TaNb<sub>2</sub>Mo<sub>2</sub>Rh (I4mm, #107), under 4 GPa pressure / PBEsol / lowest zone-centre optic mode frequency (negative when imaginary) 75.47 cm⁻¹